Calculated properties

Formula & Space group & Case & Method & Remark & Result \\
\hline
Ba2AgCu & No. 160 & neutral V(Ag), 28-atom cell, from the pure elements & DFT-r2SCAN & - & formation energy 0.94 eV \\
Cu2Ni4Pd & No. 8 & - & MACE-MPA-0 (machine-learned potential) & - & bulk modulus 166 GPa \\
Ta3Pt4 & I4/mmm & - & optPBE-vdW & doubtful: it includes the strain energy of another functional's geometry & formation energy -0.66 eV/atom \\
CoPt2Cu & - & thin film exposing the (110) face, about 8 Å thick, with Al for the outermost Co & DFT-PBEsol & - & net magnetic moment 0.32 μB/atom \\
RbBeCl3 & C2/m & - & HSE12s & - & calculated widest gap near the Fermi level 7.013 eV; calculated gap between filled and empty levels 7.013 eV \\
Cd3HgS4 & Pmn21 & (010) surface, 14.3 Å film & PET-OMAD-S (machine-learned potential) & - & surface energy 0.30 J/m2 \\
Ta5GaSi2 & No. 140 & neutral V(Ta) (4-fold site), 32-atom cell, from the pure elements & DFT-PBEsol & - & formation energy 3.61 eV \\
TiVNi2Si4 & No. 139 & - & DFT-PBEsol & - & density of states within about 0.4 eV of the Fermi level 0.647 states/eV per atom \\
La2PtPd & R-3m & (11-20) surface, 6.3 Å film & rMS-RPBEl & - & work function 2.78 eV \\
Ca2PtO4 & Pbam & (100) surface, 5.7 Å film & HISS+SOC & - & electron affinity 3.50 eV \\
TiNiCu2 & P21/m & (010) surface, 5.6 Å film & DFT-r2SCAN & - & surface energy 2.02 J/m2 \\
Mg3BN3 & P4/mmm & Ga substituting for B, 1 in 8 & DFT-PBEsol & - & substitution energy 3.04 eV \\
Cu3NiTe4 & No. 215 & I(Te), 1 in 16 & DFT-r2SCAN & - & density of states within about 0.4 eV of the Fermi level 0.673 states/eV per atom \\
(1 1 0) Cs2TiF6 surface & No. 225 & 6.4 Å film & PET-MAD-S 1.6 (machine-learned potential) & - & surface energy 0.19 J/m2 \\
Mn5Si3-type Y5Si3 & - & Li(Si), 1 in 12 & DFT-HSE06 & - & density of states within about 0.4 eV of the Fermi level 0.533 states/eV per atom \\
MgSc2SnO6 & - & (10-10) film, about 9 Å thick (on the ordered crystal's own axes), with In for the outermost Sc & DFT-r2SCAN & - & electron affinity 4.71 eV \\
LaSi2TaO8 & No. 82 & neutral Si(i), 24-atom cell & DFT (LDA) & - & net spin moment of the cell 0.003 μB \\
(1 1 0) WAs2 surface & No. 36 & 12.6 Å film & DFT-r2SCAN & - & density of states within about 0.2 eV of the Fermi level 0.355 states/eV per atom \\
(1 0 1) Cr5Al surface & No. 123 & 5.5 Å film & DFT-r2SCAN & doubtful & density of states within about 0.2 eV of the Fermi level 0.559 states/eV per atom; spin polarisation near the Fermi level -13.08 %; largest spin moment on one atom 3.783 μB \\
(1 0 0) Ni6SnTeSe surface & No. 107 & 5.6 Å film & HSEsol & - & calculated band gap 0.00 eV \\
Ca3Pt4Si2 & No. 12 & - & rMS-RPBEl & - & density of states within about 0.2 eV of the Fermi level 0.505 states/eV per atom \\
Fe4RhPt & No. 216 & - & PBEsol+DMFT & - & largest lasting moment of a d shell in the paramagnet 2.047 μB; largest instantaneous moment of a d shell 2.501 μB \\
stannite Cu2ZnSiTe4 & No. 121 & Cd(Si), 1 in 4 & DFT-PBEsol & - & calculated gap between filled and empty levels 0.000 eV \\
alpha-KB3H8 & - & Ga(B) (4-fold site), 1 in 12 & rMS-RPBEl & doubtful: it includes the strain energy of another functional's geometry & substitution energy 0.94 eV \\
W2S3Te & No. 8 & - & rVV10 & without LO-TO splitting & highest zone-center phonon frequency 391 cm-1 \\
CdZn2S3 & P31m & (10-10) surface, 5.8 Å film & BLYP+D3 & - & calculated smallest direct gap 2.451 eV \\
LiRuO3 & R-3c & - & DFT-r2SCAN & - & lattice constant a 5.066 Å; lattice constant c 12.96 Å; density 5.398 g/cm³; mean distance to the nearest neighbour 1.895 Å; shortest distance between two atoms 1.886 Å \\
La3GeSe2 & No. 71 & neutral La(i), 30-atom cell & SOGGA & - & density of states within about 0.4 eV of the Fermi level 0.488 states/eV per atom \\
BiSbSe3 & No. 31 & 2D form, 1 layer & r²SCAN+D4 & doubtful & ionization energy 5.42 eV \\
CdZn3S2Se2 & No. 8 & - & DFT-HSE06 & - & lattice constant a 13.33 Å; lattice constant b 4.007 Å; lattice constant c 6.948 Å; density 4.818 g/cm³; mean distance to the nearest neighbour 2.404 Å; β of the conventional cell 99.73 ° \\
KHO & No. 14 & - & DFT-HSE06 & - & calculated band gap 5.44 eV \\
In5GaTe4Se2 & No. 156 & Pb(In) (site 4 of 5), 1 in 15 & DFT-r2SCAN & - & lattice constant a 4.298 Å; lattice constant c 21.07 Å; mean distance from the doped site to its 6 nearest neighbours 3.173 Å; change in volume per atom 0.755 % \\